Computed values

HSE06 hybrid DFT gives Sc2SiSe in R-3m (+3% uniaxial strain along [11-20]) a computed band-gap energy of 0.0 eV.